Within r2SCAN + spin-orbit coupling, γ-LiIO3 is found to have a valence spin splitting of 13 meV, a conduction spin splitting of 21 meV and a conduction spin splitting coefficient α of 0.19 eV Å.

Within r2SCAN + spin-orbit coupling, trigonal As6 O24 S1 Sr10 [P-3] is found to have a valence spin splitting of 0.00 meV, a valence spin splitting coefficient α of 0.00 eV Å, a conduction spin splitting of 0.00 meV and a conduction spin splitting coefficient α of 0.00 eV Å.

Within r2SCAN + spin-orbit coupling, triclinic As2 O7 Si2 [P-1] is found to have a valence spin splitting of 0.00 meV, a valence spin splitting coefficient α of 0.00 eV Å, a conduction spin splitting of 0.00 meV and a conduction spin splitting coefficient α of 0.00 eV Å.

tetragonal Br4 Na10 O3 [I4/mmm] was studied in r2SCAN + spin-orbit coupling, where its valence spin splitting equals 0.00 meV, its valence spin splitting coefficient α equals 0.00 eV Å, its conduction spin splitting equals 0.00 meV and its conduction spin splitting coefficient α equals 0.00 eV Å.